First-principles data

orthorhombic CsPOS2 [Immm, #71] | r2SCAN+rVV10 shifted to the HSE06 gap | n (E ∥ a, λ = 589 nm): 2.01 | RI at 589 nm (along b): 1.81 | refractive index for 589 nm light polarised parallel to the c-axis: 1.69
triclinic CaLa2CrO6 [P-1, #2] | r2SCAN+U shifted to the HSE06 gap | 589 nm refractive index along an indicatrix axis inclined at 37° to b: 2.10 | index of refraction at 589 nm along a principal axis tilted 6° from a: 2.23 | refractive index at 589 nm at 43° to the c axis: 2.27
Sr2BiInSe5 [Cmc21] | r2SCAN+rVV10 shifted to the HSE06 gap | n (E ∥ a, λ = 589 nm): 3.28 | RI at 589 nm (along b): 3.07 | refractive index for 589 nm light polarised parallel to the c-axis: 3.23
monoclinic TlOs(SO4)2 [C2/m, #12] | r2SCAN shifted to the HSE06 gap | refractive index along a* (λ = 589 nm): 1.80 | refractive index for 589 nm light polarised parallel to the c-axis: 1.87 | RI at 589 nm (along b): 1.99
monoclinic KTl2NpBr8 [C2/m, #12] | r2SCAN+rVV10 shifted to the HSE06 gap | refractive index at 589 nm at 66° to the c axis: 2.07 | RI at 589 nm (along b): 2.08 | index of refraction at 589 nm along a principal axis tilted 22° from a: 2.21
trigonal Sr3Te2S [P-3m1, #164] | r2SCAN+rVV10 shifted to the HSE06 gap | n(E ⊥ c) at 589 nm: 2.41 | refractive index for 589 nm light polarised parallel to the c-axis: 2.42
NiMn2O4 [P1] | r2SCAN+U shifted to the HSE06 gap | 589 nm refractive index along an indicatrix axis inclined at 32° to b: 2.64 | index of refraction at 589 nm along a principal axis tilted 14° from a: 2.69 | refractive index at 589 nm at 21° to the c axis: 2.77
monoclinic GaRhCl6 [C2, #5] | r2SCAN+rVV10 shifted to the HSE06 gap | index of refraction at 589 nm for light polarized perpendicular to the ab-plane: 2.04 | n (E ∥ a, λ = 589 nm): 2.16 | RI at 589 nm (along b): 2.16